Calculated properties

Compound; Space group; Theory; Result
Sr₄N₂Cl; R-3m; r2SCAN+rVV10; theoretical Eg 0.00 eV
Nb2Mn5AlB2; P4/mbm; r2SCAN; magnetic moment 0.75 μ_B/atom
Y₄TeSeS₂; P2/m; r2SCAN; "imaginary part of the interband dielectric function at 3 eV 3.2; imaginary part of the interband dielectric function at 5 eV 7.0"
Er₂Rh₃Ge; R-3m; r2SCAN; average volume per atom 17.3 Å³/atom
Ag₂PdCr₂S₆; C2/m; r2SCAN; "electron DOS effective mass 3.0 m_e; effective conduction band density of states (300 K) 1.3e+20 per cm³; energy offset of the next same-spin conduction band 0.00 eV; hole effective mass mh* 2.1 m_e; hole DOS effective mass 2.7 m_e; effective density of states in the valence band at room temperature 1.1e+20 per cm³"
Gd2TiO5; Pnma; r2SCAN shifted to the HSE06 gap; "photon energy hν at the 1 per micron onset of direct absorption 5.02 eV; theoretical absorption onset energy minus bandgap 0.21 eV; photon energy hν at the 10 per micron onset of direct absorption 5.18 eV; absorption coefficient at 589 nm from direct transitions 0.00 per μm; ideal solar conversion efficiency of a 0.5 micron thick PV cell without phonon-assisted absorption 0.0 %"
CrPSe₄; P-1; r2SCAN+rVV10; "stiffness matrix element C44 8.7 GPa; stiffness matrix element C55 9.2 GPa; stiffness matrix element C66 10.2 GPa; stiffness matrix element C14 -0.6 GPa; stiffness matrix element C15 -4.4 GPa; stiffness matrix element C16 4.5 GPa"
LaPdP; I4₁md; r2SCAN; g(EF) 0.35 per eV per atom
LaTiO3; R-3c; r2SCAN+U shifted to the HSE06 gap; "refractive index in the long-wavelength limit 2.29; optical dielectric constant 5.24; index of refraction at 589 nm 2.49; birefringence in the long-wavelength limit 0.071; optical anisotropy Δn (589 nm) 0.150; photon energy hν at the 1 per micron onset of direct absorption 2.43 eV"
C₆H₁₄Cl₄N₂Pd; P-1; r2SCAN+rVV10; "per-atom electron population of the occupied C(2p) states 2.8; mean energy of the filled carbon 2p states measured from the valence band edge -5.93 eV; per-atom electron population of the occupied Cl(3p) states 5.5; mean energy of the filled chlorine 3p states measured from the valence band edge -2.17 eV"
BeVF₄; Cmcm; r2SCAN + SOC; "magnetocrystalline anisotropy constant 0.046 MJ/m³; magnetocrystalline anisotropy (MCA) 0.020 meV per magnetic atom"
Y3Zr3NbN8; R-3m; r2SCAN; "imaginary part of the interband dielectric function at 3 eV 8.6; imaginary part of the interband dielectric function at 5 eV 4.4"
V₂Ni₆Pd; C2/m; r2SCAN; "unscreened intraband plasma energy 2.89 eV; smallest principal value of unscreened ħω_p 2.52 eV; lowest-energy plasmon 11.11 eV; localised surface plasmon Q factor (−ε1/ε2) for 633 nm light 0.15; αs (opaque sample) 32 %; daylight transmittance of a 10 nm film 8 %"
BaScS2F; P4/mmm; r2SCAN; "ratio of bulk to shear moduli (K/G) 1.57; longitudinal sound velocity 5.87 km/s; transverse elastic wave velocity vt 3.44 km/s; average sound speed v_avg 3.82 km/s; Debye temperature TD 408 K; minimum phonon thermal conductivity 0.91 W/(m K)"
NaBaSbS₃; P2₁/c; r2SCAN+rVV10; mean energy of the filled sulfur 3p states measured from the valence band edge -1.79 eV
Sr₃TcO₆; P2₁/c; r2SCAN; "plasma energy 0.61 eV; root mean square (RMS) electron velocity on the Fermi surface 1.03 ×10⁵ m/s; electrical resistivity times electron MFP 160 ×10⁻¹⁶ Ω m²; smallest intraband plasma frequency 0.48 eV; maximum plasma frequency 0.67 eV; resistivity–mean free path product along the best axis 142 ×10⁻¹⁶ Ω m²"
FrCeAgS₃; Cmcm; r2SCAN+rVV10; "electron DOS effective mass 32 m_e; effective conduction band density of states (300 K) 4.6e+21 per cm³; energy distance from the lowest conduction band to the next 0.00 eV; hole effective mass mh* 1.5 m_e; hole DOS effective mass 2.2 m_e; effective density of states in the valence band at room temperature 8.4e+19 per cm³"
Pt₂SnSb; Pmma; r2SCAN; "per-atom electron population of the occupied Sb(5s) states 1.7; centroid of the occupied Sb 5s PDOS (EF = 0) -9.98 eV; per-atom electron population of the occupied Sb(5p) states 3.2; centroid of the occupied Sb 5p PDOS (EF = 0) -4.34 eV"
Cs₅PuO₆; C2/m; r2SCAN+U; magnetic moment 0.08 μ_B/atom
Zr4AuAlN2; P-6m2; r2SCAN; "average Bader charge of Zr 1.59 e; average Bader charge of Au -1.48 e; average Bader charge of Al -0.97 e; average Bader charge of N -1.96 e"
Ac₂Ni₂Se; R-3m; r2SCAN+rVV10; g(EF) 0.82 per eV per atom
V5W11; P4/mmm; r2SCAN; "stiffness matrix element C11 477 GPa; stiffness matrix element C12 186 GPa; stiffness matrix element C13 188 GPa; stiffness matrix element C33 479 GPa; stiffness matrix element C44 98.8 GPa; stiffness matrix element C66 99.3 GPa"
Ag6Zn2Al3; R-3m; r2SCAN; "R(450 nm) 77 %; R(550 nm) 81 %; R(633 nm) 81 %; R(650 nm) 81 %"
CaLa6Zn5; Cmmm; r2SCAN; "absorption cross section per particle volume (C_abs/V) for a small sphere immersed in water, 400 to 700 nm 20 μm²/μm³; absorption cross section per particle volume (C_abs/V) for a small sphere immersed in water, 700 to 1350 nm 4.4 μm²/μm³"
C₂H₄O₂N₂; P2₁/c; r2SCAN+rVV10; "EFG tensor eigenvalue Vzz for N 8.71 ×10²¹ V/m²; quadrupole asymmetry parameter for nitrogen 0.88; N quadrupolar coupling magnitude 4.30 MHz; position of the highest-frequency peak in the nitrogen NQR spectrum 4.17 MHz"
LaIrO₄; P2₁/c; r2SCAN; "average Bader volume of La 18.1 Å³; average Bader volume of Ir 11.6 Å³; average Bader volume of O 12.5 Å³"
ScHfSb2; R-3m; r2SCAN; "Re εr at 633 nm wavelength 7.4; imaginary part of the dielectric constant at a wavelength of 633 nm 13"
KCaHfSbO₆; F-43m; r2SCAN; formation enthalpy -2.68 eV/atom
Th2OsZn; P21/m; r2SCAN; "R(450 nm) 55 %; R(550 nm) 55 %; R(633 nm) 58 %; R(650 nm) 59 %"
C4H10N4O2; P-1; r2SCAN+rVV10; "per-atom electron population of the occupied C(2p) states 2.3; mean energy of the filled carbon 2p states measured from the valence band edge -5.57 eV; per-atom electron population of the occupied H(1s) states 0.6; mean energy of the filled hydrogen 1s states measured from the valence band edge -6.67 eV; per-atom electron population of the occupied O(2p) states 4.8; mean energy of the filled oxygen 2p states measured from the valence band edge -2.88 eV"
CrMnRhSi; F-43m; r2SCAN; "volume scaling exponent of the magnetic moment 1.79; bulk modulus 157 GPa"
ScMoFe4; F-43m; r2SCAN; "unscreened intraband plasma energy 3.10 eV; lowest-energy plasmon 9.69 eV; localised surface plasmon Q factor (−ε1/ε2) for 633 nm light 0.18; αs (opaque sample) 39 %; daylight transmittance of a 10 nm film 16 %; average interband contribution to Im(ε) in the 800–2500 nm range 36"